Within r²SCAN+rVV10, Y2CBr2 [#164] is found to have an electron effective mass for density of states calculations of 1.63 mₑ, an electron effective mass in the lightest direction of 0.38 mₑ, a maximum directional electron effective mass of 2.49 mₑ, a splitting between the lowest and next conduction bands at the conduction band minimum of 3.42 eV, a density of states effective mass of holes mdh of 5.56 mₑ and a minimum eigenvalue of the hole effective-mass tensor of 1.42 mₑ.
Sr3SnS4 [#160] was studied in r²SCAN+rVV10, where its electron effective mass for density of states calculations equals 0.96 mₑ, its electron effective mass in the lightest direction equals 0.45 mₑ, its maximum directional electron effective mass equals 0.46 mₑ, its splitting between the lowest and next conduction bands at the conduction band minimum equals 0.08 eV, its density of states effective mass of holes mdh equals 0.21 mₑ and its minimum eigenvalue of the hole effective-mass tensor equals 0.19 mₑ.
AgAuBr2 [#49] was studied in r²SCAN, where its electron effective mass for density of states calculations equals 0.47 mₑ, its electron effective mass in the lightest direction equals 0.28 mₑ, its maximum directional electron effective mass equals 0.88 mₑ, its splitting between the lowest and next conduction bands at the conduction band minimum equals 0.90 eV, its density of states effective mass of holes mdh equals 0.57 mₑ and its minimum eigenvalue of the hole effective-mass tensor equals 0.25 mₑ.
ReSeS [#216] was studied in r²SCAN+rVV10, where its electron effective mass for density of states calculations equals 0.97 mₑ, its electron effective mass in the lightest direction equals 0.46 mₑ, its maximum directional electron effective mass equals 0.46 mₑ, its splitting between the lowest and next conduction bands at the conduction band minimum equals 0.58 eV, its density of states effective mass of holes mdh equals 1.23 mₑ and its minimum eigenvalue of the hole effective-mass tensor equals 0.61 mₑ.
2H-MoSeS was studied in r²SCAN, where its electron effective mass for density of states calculations equals 4.50 mₑ, its electron effective mass in the lightest direction equals 0.60 mₑ, its maximum directional electron effective mass equals 1.80 mₑ, its splitting between the lowest and next conduction bands at the conduction band minimum equals 0.58 eV, its density of states effective mass of holes mdh equals 0.93 mₑ and its minimum eigenvalue of the hole effective-mass tensor equals 0.92 mₑ.
alpha-NaFeO2-type SrHfN2 [R-3m] was studied in r²SCAN+rVV10, where its electron effective mass for density of states calculations equals 0.76 mₑ, its electron effective mass in the lightest direction equals 0.27 mₑ, its maximum directional electron effective mass equals 0.29 mₑ, its splitting between the lowest and next conduction bands at the conduction band minimum equals 4.86 eV, its density of states effective mass of holes mdh equals 0.93 mₑ and its minimum eigenvalue of the hole effective-mass tensor equals 0.43 mₑ.
α-Hg2MoO4 [#15] was studied in r²SCAN+rVV10, where its electron effective mass for density of states calculations equals 0.95 mₑ, its electron effective mass in the lightest direction equals 0.25 mₑ, its maximum directional electron effective mass equals 1.17 mₑ, its splitting between the lowest and next conduction bands at the conduction band minimum equals 0.63 eV, its density of states effective mass of holes mdh equals 1.42 mₑ and its minimum eigenvalue of the hole effective-mass tensor equals 0.58 mₑ.
Rb2ZrO3 [C2/m] was studied in r²SCAN, where its electron effective mass for density of states calculations equals 0.81 mₑ, its electron effective mass in the lightest direction equals 0.65 mₑ, its maximum directional electron effective mass equals 0.79 mₑ, its splitting between the lowest and next conduction bands at the conduction band minimum equals 0.69 eV, its density of states effective mass of holes mdh equals 1.96 mₑ and its minimum eigenvalue of the hole effective-mass tensor equals 1.18 mₑ.
Within r²SCAN, NaTiON [Pmmn] is found to have an electron effective mass for density of states calculations of 1.30 mₑ, an electron effective mass in the lightest direction of 0.15 mₑ, a splitting between the lowest and next conduction bands at the conduction band minimum of 2.19 eV, a density of states effective mass of holes mdh of 1.15 mₑ, a minimum eigenvalue of the hole effective-mass tensor of 0.14 mₑ and an energy separation between the highest and second-highest valence bands at the VBM k-point of 1.20 eV.
Within r²SCAN+rVV10, KMnBi [#129] is found to have an electron effective mass for density of states calculations of 0.16 mₑ, an electron effective mass in the lightest direction of 0.16 mₑ, a maximum directional electron effective mass of 0.21 mₑ, a splitting between the lowest and next conduction bands at the conduction band minimum of 0.64 eV, a density of states effective mass of holes mdh of 3.67 mₑ and a minimum eigenvalue of the hole effective-mass tensor of 0.45 mₑ.
Within r²SCAN+rVV10, CuAlBr4 [#112] is found to have an electron effective mass for density of states calculations of 0.33 mₑ, an electron effective mass in the lightest direction of 0.32 mₑ, a maximum directional electron effective mass of 0.34 mₑ, a splitting between the lowest and next conduction bands at the conduction band minimum of 1.27 eV, a density of states effective mass of holes mdh of 3.83 mₑ and a minimum eigenvalue of the hole effective-mass tensor of 3.37 mₑ.
AcCdSnH [P3m1] was studied in r²SCAN+rVV10, where its electron effective mass for density of states calculations equals 0.28 mₑ, its electron effective mass in the lightest direction equals 0.20 mₑ, its maximum directional electron effective mass equals 0.38 mₑ, its splitting between the lowest and next conduction bands at the conduction band minimum equals 2.49 eV, its density of states effective mass of holes mdh equals 0.25 mₑ and its minimum eigenvalue of the hole effective-mass tensor equals 0.10 mₑ.
KCrTe2 [R-3m] was studied in r²SCAN, where its electron effective mass for density of states calculations equals 0.88 mₑ, its electron effective mass in the lightest direction equals 0.35 mₑ, its maximum directional electron effective mass equals 0.67 mₑ, its splitting between the lowest and next conduction bands at the conduction band minimum equals 1.05 eV, its density of states effective mass of holes mdh equals 0.96 mₑ and its minimum eigenvalue of the hole effective-mass tensor equals 0.50 mₑ.
Within r²SCAN+rVV10, Sr3Mg5BeN6 [#36] is found to have an electron effective mass for density of states calculations of 0.27 mₑ, an electron effective mass in the lightest direction of 0.23 mₑ, a maximum directional electron effective mass of 0.32 mₑ, a splitting between the lowest and next conduction bands at the conduction band minimum of 1.34 eV, a density of states effective mass of holes mdh of 4.81 mₑ and a minimum eigenvalue of the hole effective-mass tensor of 2.40 mₑ.
Ge2SiH [P-1] was studied in r²SCAN+rVV10, where its electron effective mass for density of states calculations equals 0.68 mₑ, its electron effective mass in the lightest direction equals 0.18 mₑ, its maximum directional electron effective mass equals 4.63 mₑ, its splitting between the lowest and next conduction bands at the conduction band minimum equals 0.06 eV, its density of states effective mass of holes mdh equals 0.86 mₑ and its minimum eigenvalue of the hole effective-mass tensor equals 0.31 mₑ.
Within r²SCAN, Rb3TlF4 [Pm-3m] is found to have an electron effective mass for density of states calculations of 1.96 mₑ, an electron effective mass in the lightest direction of 0.74 mₑ, a maximum directional electron effective mass of 0.74 mₑ, a splitting between the lowest and next conduction bands at the conduction band minimum of 1.32 eV, a density of states effective mass of holes mdh of 0.69 mₑ and a minimum eigenvalue of the hole effective-mass tensor of 0.71 mₑ.
Tl2HgS2 [#55] was studied in r²SCAN+rVV10, where its electron effective mass for density of states calculations equals 0.37 mₑ, its electron effective mass in the lightest direction equals 0.20 mₑ, its maximum directional electron effective mass equals 1.07 mₑ, its splitting between the lowest and next conduction bands at the conduction band minimum equals 0.21 eV, its density of states effective mass of holes mdh equals 2.33 mₑ and its minimum eigenvalue of the hole effective-mass tensor equals 1.00 mₑ.
ordered Hf0.5Zr0.5SeS2 [#6] was studied in r²SCAN+D4, where its electron effective mass for density of states calculations equals 1.12 mₑ, its smallest vertical gap to the next band up among states near the conduction band edge equals 0.69 eV, its electron effective mass in the lightest direction equals 0.10 mₑ, its maximum directional electron effective mass equals 10.11 mₑ, its splitting between the lowest and next conduction bands at the conduction band minimum equals 0.85 eV and its density of states effective mass of holes mdh equals 4.26 mₑ.
Within r²SCAN, SrMn2N2 [P-3m1] is found to have an electron effective mass for density of states calculations of 3.33 mₑ, an electron effective mass in the lightest direction of 0.82 mₑ, a maximum directional electron effective mass of 1.29 mₑ, a splitting between the lowest and next conduction bands at the conduction band minimum of 1.56 eV, a density of states effective mass of holes mdh of 1.51 mₑ and a minimum eigenvalue of the hole effective-mass tensor of 0.55 mₑ.
Within r²SCAN, Rb2Ca(TeO3)2 [#166] is found to have an electron effective mass for density of states calculations of 7.00 mₑ, an electron effective mass in the lightest direction of 1.45 mₑ, a maximum directional electron effective mass of 13.23 mₑ, a splitting between the lowest and next conduction bands at the conduction band minimum of 1.06 eV, a density of states effective mass of holes mdh of 11.62 mₑ and a minimum eigenvalue of the hole effective-mass tensor of 3.63 mₑ.
LiLuPdSn [F-43m] was studied in r²SCAN+rVV10, where its electron effective mass for density of states calculations equals 3.53 mₑ, its electron effective mass in the lightest direction equals 0.56 mₑ, its maximum directional electron effective mass equals 0.56 mₑ, its splitting between the lowest and next conduction bands at the conduction band minimum equals 1.94 eV, its density of states effective mass of holes mdh equals 1.31 mₑ and its minimum eigenvalue of the hole effective-mass tensor equals 0.24 mₑ.
TlYSe2 [R3m] was studied in r²SCAN+rVV10, where its electron effective mass for density of states calculations equals 1.40 mₑ, its electron effective mass in the lightest direction equals 0.60 mₑ, its maximum directional electron effective mass equals 0.60 mₑ, its splitting between the lowest and next conduction bands at the conduction band minimum equals 0.78 eV, its density of states effective mass of holes mdh equals 0.34 mₑ and its minimum eigenvalue of the hole effective-mass tensor equals 0.18 mₑ.
hexagonal GaS was studied in r²SCAN+rVV10, where its electron effective mass for density of states calculations equals 1.72 mₑ, its electron effective mass in the lightest direction equals 0.48 mₑ, its maximum directional electron effective mass equals 0.69 mₑ, its splitting between the lowest and next conduction bands at the conduction band minimum equals 0.28 eV, its density of states effective mass of holes mdh equals 1.15 mₑ and its minimum eigenvalue of the hole effective-mass tensor equals 0.21 mₑ.
Within r²SCAN, Na3SbO3 [#217] is found to have an electron effective mass for density of states calculations of 13.04 mₑ, an electron effective mass in the lightest direction of 6.20 mₑ, a maximum directional electron effective mass of 6.20 mₑ, a splitting between the lowest and next conduction bands at the conduction band minimum of 0.12 eV, a density of states effective mass of holes mdh of 18.60 mₑ and a minimum eigenvalue of the hole effective-mass tensor of 6.62 mₑ.